Simulation summary

Task: estimate the HSE result for MnCr2Se4 (P-1) (-2% biaxial strain in the (001) plane).
Answer: maximum site-projected spin moment 4.340 μB

Q: What does r²SCAN+D4 give for CsKSe (R-3m) (remark: without LO-TO splitting)?
A: The maximum zone-center phonon frequency (no LO-TO splitting) is 132 cm⁻¹.